First-principles data

DFT (PBEsol) run on CsSc2ZrTe2 in P4/mmm finished: maximum local magnetic moment = 0.48 μB, spontaneous magnetization = 0.00 T, unsigned degree of spin polarisation at EF = 0.00 %, min(E_non-FM) − EFM = -13 meV per magnetic atom
r²SCAN+U run on Mn4O7 in R-3 finished: maximum local magnetic moment = 4.10 μB, spontaneous magnetization = 0.00 T, min(E_non-FM) − EFM = -10 meV per magnetic atom
r2SCAN meta-GGA run on CsBaBi2Nb3O12 in Cm finished: cell volume per atom = 15.2 Å^3/atom
r2SCAN meta-GGA run on Zr2SiSe in Cmcm finished: ρ_calc = 6.31 g/cm^3, energy relative to competing phases = 42 meV/atom, crystal binding energy relative to isolated atoms = 5.86 eV/atom, DOS at the Fermi level = 0.44 per eV per atom
r²SCANh run on La8Ti7IrNb7WO48 in P1 finished: computed Eg^SOC = 1.77 eV, ρ_calc = 5.95 g/cm^3, energy relative to competing phases = 12 meV/atom
RPBE run on Zr9C4O2 in P-3c1, (10-14) surface finished: ΔE_H (RPBE) = -1.11 eV
r2SCAN meta-GGA run on Fe2Rh3Pd in P4/mmm, (001) surface finished: surface energy per unit area = 2.09 J/m^2
r2SCAN meta-GGA run on Ta5Sn2C4 in P-3m1 finished: cell volume per atom = 14.8 Å^3/atom
r2SCAN meta-GGA run on Ca2OSe in Pmmm finished: cell volume per atom = 20.2 Å^3/atom
RPBE run on Fe5Ni4(301) surface in I4/mmm finished: ΔE_O (RPBE) = -0.55 eV
r2SCAN meta-GGA run on Ag3Ir3O11 in Pn-3 finished: computed E_gap = 0.00 eV
r2SCAN meta-GGA run on B33 ZrAl finished: ρ_calc = 5.00 g/cm^3, energy relative to competing phases = 22 meV/atom, crystal binding energy relative to isolated atoms = 5.16 eV/atom, DOS at the Fermi level = 0.58 per eV per atom; vs experiment: density 5.022 g/cm³ (X-ray density)